r2SCAN meta-GGA predicts that N substituting for O adjacent to Ca substituting for Zr (NO–CaZr) in baddeleyite (zirconia) (q = +3, 3-fold coordinated O site, host O–Zr bond lengths 2.05–2.16 Å) has a net atomic charge from Bader analysis for one Zr atom 3.0 Å from the center of the defect of 2.60 e, a net atomic charge from Bader analysis for one O atom 3.2 Å from the center of the defect of -1.34 e, a partial charge q from Bader analysis of one O atom 3.3 Å away from the defect center, the lower in signed value of 2 types there of -1.33 e, a q$_{Bader}$(O) for one atom 3.3 Å from the defect center (higher of 2 distinct values at this distance) of -1.27 e, a net atomic charge from Bader analysis for one O atom 3.4 Å from the center of the defect of -1.32 e and a net atomic charge from Bader analysis for one Zr atom 3.5 Å from the center of the defect of 2.61 e.
r2SCAN meta-GGA gives Ga on Hf's site next to Ta on Hf's site in HfZrO4 (space group Pc) (polar orthorhombic phase, Hf and Zr in alternate (001) planes, charge -2) a net atomic charge from Bader analysis for one Zr atom 3.0 Å from the center of the defect of 2.60 e, a 2-atom average of the O net atomic charge (Bader) at 3.1 Å from the defect center of -1.31 e, a net atomic charge from Bader analysis for one O atom 3.5 Å from the center of the defect of -1.32 e, a net atomic charge from Bader analysis for one O atom 3.6 Å from the center of the defect of -1.29 e, a net atomic charge from Bader analysis for one O atom 3.7 Å from the center of the defect of -1.31 e and a net atomic charge from Bader analysis for one O atom 3.8 Å from the center of the defect of -1.32 e.